DFT-r2SCAN gives La3CuAg in Cmcm, #63 an elastic constant (C11) of 65.8 GPa, an elastic constant (C12) of 28.6 GPa, an elastic constant (C13) of 32.3 GPa, an elastic constant (C22) of 56.8 GPa, an elastic constant (C23) of 29.2 GPa and an elastic constant (C33) of 68.4 GPa.

DFT-r2SCAN gives BaAg2Bi2O6 in C2/m, #12 an elastic constant (C46) of 0.5 GPa.

DFT-r2SCAN predicts that ScVB3 in Cmcm, #63 has an elastic constant (C11) of 408 GPa, an elastic constant (C12) of 106 GPa, an elastic constant (C13) of 103 GPa, an elastic constant (C22) of 554 GPa, an elastic constant (C23) of 59.0 GPa and an elastic constant (C33) of 550 GPa.

r²SCAN+U+rVV10 predicts that Ba2CoCl6 in P2_1/c, #14 has an elastic constant (C46) of 1.2 GPa.